1. TaNb4Mn5 (P4/mmm), (101) surface, 11.9 Å film: N12 (remark: doubtful: it includes the strain energy of another functional's geometry) surface energy 3.43 J/m²
2. Cu5Pt (001) surface (P2/m, #10), 18.7 Å thin film: PBEsol density of states within about 0.2 eV of the Fermi level 0.365 states/eV per atom
3. BiInMg (110) surface (F-43m, #216), 7.4 Å thin film: SG4 surface energy 0.54 J/m²
4. strontium magnesium pyrophosphate (C2, #5): HSE06 (remark: doubtful: it includes the strain energy of another functional's geometry) energy of mixing from Sr2P2O7 and Mg2P2O7 in the C2/m structure 18.84 meV/atom